DFT results

[r2SCAN+rVV10] perovskite modification of BaZrO3, sp. gr. I4/mcm, zero applied stress, pseudo-cubic basis with c ≥ b ≥ a (remark: this method missed its lab check; its symmetry isn't settled): frequency of the a-polarised soft phonon = 113 cm^-1, b-axis soft-mode frequency = 113 cm^-1, soft-mode frequency ωs in the c direction = 115 cm^-1, fractional soft-mode contribution to ε_ion along a = 0.52, soft-mode share of the b-axis lattice permittivity = 0.52, fraction of the c-axis ionic permittivity due to the soft mode = 0.51
[DFT-PBEsol] perovskite modification of YAlO3, SG Pnma, σij = 0, pseudocubic a ≤ b ≤ c (remark: the same calculation in r2SCAN+rVV10 missed its lab check): frequency of the a-polarised soft phonon = 221 cm^-1, b-axis soft-mode frequency = 231 cm^-1, soft-mode frequency ωs in the c direction = 231 cm^-1, fractional soft-mode contribution to ε_ion along a = 0.63, soft-mode share of the b-axis lattice permittivity = 0.32, fraction of the c-axis ionic permittivity due to the soft mode = 0.32
[r2SCAN+rVV10] anatase-type TiO2–GeO2 superlattice with (001) stacking, cation planes per layer: 2 and 2 alternating, stress: 0, space group: P21/m, axes: ideal anatase cell, a ≤ b (remark: this method missed its lab check): frequency of the a-polarised soft phonon = 288 cm^-1, b-axis soft-mode frequency = 310 cm^-1, soft-mode frequency ωs in the c direction = 460 cm^-1, fractional soft-mode contribution to ε_ion along a = 0.41, soft-mode share of the b-axis lattice permittivity = 0.52, fraction of the c-axis ionic permittivity due to the soft mode = 0.98
[DFT (LDA)] rutile TiO2 with 1 Y for Ti and 1 F for O in 16 formula units, lowest arrangement found, stress-free, space group Cm, the ideal rutile cell's axes a ≤ b (remark: the same calculation in r2SCAN+rVV10 missed its lab check; the rutile cell can't hold a distortion that may lower it; functionals disagree on how polar it is; the cell is polar, so this may be a frozen ferroelectric's response; undoped rutile TiO2 comes out much too soft): frequency of the a-polarised soft phonon = 49 cm^-1, b-axis soft-mode frequency = 49 cm^-1, soft-mode frequency ωs in the c direction = 51 cm^-1, fractional soft-mode contribution to ε_ion along a = 0.18, soft-mode share of the b-axis lattice permittivity = 0.18, fraction of the c-axis ionic permittivity due to the soft mode = 0.59
[DFT (LDA)] rutile TiO2 supercell (8 formula units) containing 1 interstitial H plus 1 Al substituting for Ti, most stable ordering in the search, (001) layer under 0% equibiaxial strain, P1 phase, a ≤ b along the ideal rutile axes (remark: the same calculation in r2SCAN+rVV10 missed its lab check; r2SCAN+rVV10 missed a lab check of how strain shifts anatase's soft mode; undoped rutile TiO2 comes out much too soft): frequency of the a-polarised soft phonon = 48 cm^-1, b-axis soft-mode frequency = 48 cm^-1, soft-mode frequency ωs in the c direction = 110 cm^-1, fractional soft-mode contribution to ε_ion along a = 0.31, soft-mode share of the b-axis lattice permittivity = 0.35, fraction of the c-axis ionic permittivity due to the soft mode = 0.21
[DFT-PBEsol] Hf-alloyed CaTiO3 perovskite with 1 Hf on the Ti sublattice per 8 formula units, stress-free, space group P1, pseudocubic axes a ≤ b ≤ c (remark: the same calculation in r2SCAN+rVV10 missed its lab check; functionals disagree on how polar it is; the cell is polar, so this may be a frozen ferroelectric's response): frequency of the a-polarised soft phonon = 79 cm^-1, b-axis soft-mode frequency = 83 cm^-1, soft-mode frequency ωs in the c direction = 79 cm^-1, fractional soft-mode contribution to ε_ion along a = 0.12, soft-mode share of the b-axis lattice permittivity = 0.33, fraction of the c-axis ionic permittivity due to the soft mode = 0.35
[DFT-PBEsol] rutile TiO2 with 1 Ge for Ti in 8 formula units, stress-free, space group C2/m, the ideal rutile cell's axes a ≤ b (remark: the same calculation in r2SCAN+rVV10 missed its lab check; undoped rutile TiO2 comes out much too soft): frequency of the a-polarised soft phonon = 67 cm^-1, b-axis soft-mode frequency = 67 cm^-1, soft-mode frequency ωs in the c direction = 96 cm^-1, fractional soft-mode contribution to ε_ion along a = 0.34, soft-mode share of the b-axis lattice permittivity = 0.34, fraction of the c-axis ionic permittivity due to the soft mode = 0.57
[DFT (LDA)] perovskite SrTiO3 with 1 Ba for Sr in 4 formula units, (111) film at -2% biaxial strain, space group Pm, pseudocubic axes a ≤ b ≤ c (remark: the same calculation in r2SCAN+rVV10 missed its lab check; functionals disagree on how polar it is; for one orientation of the dopants; the cell is polar, so this may be a frozen ferroelectric's response; r2SCAN+rVV10 missed a lab check of how strain shifts anatase's soft mode; omits the quantum motion that keeps real SrTiO3 non-polar): frequency of the a-polarised soft phonon = 77 cm^-1, b-axis soft-mode frequency = 77 cm^-1, soft-mode frequency ωs in the c direction = 77 cm^-1, fractional soft-mode contribution to ε_ion along a = 0.53, soft-mode share of the b-axis lattice permittivity = 0.37, fraction of the c-axis ionic permittivity due to the soft mode = 0.37